DFT results

Mg4PdCu3 (P4/mmm)
functional: DFT-PBEsol
N(E) within ~0.2 eV of E<sub>F</sub>: 0.314 states/eV per atom

GeSi<sub>13</sub> (Cm), -0.8% uniaxial strain along [010]
functional: HSE06@PBE
calculated band gap E<sub>g</sub>: 1.05 eV

Ta5Mn4Rh (P4/mmm)
functional: MACE-MPA-0 (machine-learned potential)
Hill-averaged shear modulus G<sub>H</sub>: 82.98 GPa
Hill-averaged Young's modulus: 222.4 GPa
elastic stiffness constant C<sub>11</sub>: 378.5 GPa
elastic stiffness constant C<sub>12</sub>: 160.1 GPa
elastic stiffness constant C<sub>13</sub>: 194.4 GPa
elastic stiffness constant C<sub>33</sub>: 261.0 GPa

CsHgAlCl<sub>6</sub> (P312)
functional: SCAN
average volume per atom: 32.1 Å³/atom

HgCd<sub>3</sub>SeTe<sub>3</sub> (Cm)
functional: PET-OMAD-S+D3(BJ) (machine-learned potential)
E<sub>form</sub>: -0.25 eV per atom

BaSnZrTiO6 (P4mm)
functional: DFT-PBEsol
E<sub>form</sub>: -2.84 eV per atom

KRbU<sub>2</sub>O<sub>6</sub> (Fm-3m)
functional: PBEsol+SOC
remark: doubtful
calculated band gap E<sub>g</sub>: 0.00 eV

ZnAl<sub>2</sub>SnN<sub>4</sub> (Pm)
functional: PET-MAD-S 1.6 (machine-learned potential)
average volume per atom: 11.9 Å³/atom